1. interstitial H near the interface of amorphous HfO2 on amorphous SiO2, 1.8 Å into the amorphous HfO2 from interface 1, bonded to 1 O at charge +1, bonded to 2 Hf at charge -1: HSE06 (remark: one site in one model; a metastable level; the H stays a proton, with its electrons on the stack's own atoms; not converged with the cell's size; its depth differs with its charge; this method missed its lab check) transition level above valence band of amorphous HfO2 (+1/0) 4.88 eV, transition level below conduction band of amorphous HfO2 (+1/0) 0.67 eV, transition level above valence band of amorphous SiO2 (+1/0) 5.69 eV, transition level below conduction band of amorphous SiO2 (+1/0) 1.78 eV
2. O interstitial near the amorphous HfO2/amorphous Al2O3 interface, 0.9 Å into the amorphous Al2O3 from interface 2, bonded to 2 O at charge +2, bonded to 2 Al + 2 Hf at charge -2: HISS (remark: one site in one model; a metastable level in HSE06; includes a wider rearrangement of the stack; the defect moves or rebonds away from this site; not converged with the cell's size; the same calculation in HSE06 missed its lab check) transition level above valence band of amorphous HfO2 (0/-1) 2.51 eV, transition level above valence band of amorphous HfO2 (-1/-2) 1.80 eV